According to HSE06 on r2SCAN geometries, Ia-3 In2O3 with 9.5×10²⁰ F atoms/cm³ occupying 2.08% of the O positions (periodic array of neutral dopants, at the undoped r2SCAN lattice, no spin-orbit coupling) (remark: this method missed its lab check) has a computed change in the band gap (undoped host with as many electrons in jellium) of -0.108 eV, a rise of the absorption edge (undoped host with as many electrons in jellium) of 1.134 eV, an optical effective mass (undoped host with as many electrons in jellium) of 0.368 m_e and a unscreened plasma energy (undoped host with as many electrons in jellium) of 1.89 eV.
According to DFT (r2SCAN), polar Pca2₁ HfO2 with cation-site fractions of 3.12% Al and 3.12% V (stress-free, one quasi-random Hf30AlVO64 cell, single domain, axis 1 the long one and 3 along the polarization as counted from fluorite) (remark: not checked against measurements) has a piezoelectric constant d33 of -1.8 pm/V, a piezoelectric constant d31 of -9.2 pm/V, a piezoelectric constant d32 of -1.0 pm/V, a piezoelectric constant d15 of -9.1 pm/V, a piezoelectric constant d24 of 9.3 pm/V and a piezoelectric constant d33,f of a clamped film (along c) of -4.02 pm/V.
At the r2SCAN+rVV10 level, an isolated Y adatom on free-standing graphene containing a Stone-Wales defect (at the transition state for passing through) (remark: the atom heals the defect) shows a distance from the sheet's mid-plane of 0.14 Å, a Bader charge of Y of 1.91 e, a Hirshfeld moment of Y of 0.01 μB, a net spin moment of 1 μB, a shortest Y-C distance of 2.14 Å and a deformation energy of the sheet of 9.56 eV.
At the hybrid DFT (HSE06) level, an indium vacancy defect in cubic InP (F-43m) (charge 0, spin 1/2, about Cs symmetry, nucleus: P with 4 In at 2.54 to 2.62 Å, 6.15 Å from the atom with the most spin, mean of 2 alike) (remark: a lower, rearranged state exists; the state is in doubt; the isotropic part lacks core polarization) shows an isotropic ³¹P hyperfine coupling a of 148 MHz and an axial ³¹P hyperfine coupling b (A∥ = a + 2b) of 8.88 MHz.